[TPSS] Cs5KS6 (space group Amm2) (remark: doubtful: it includes the strain energy of another functional's geometry): energy of mixing ΔE_mix (reference states: KS and CsS, both in space group P-62m) = 1.984 meV atom⁻¹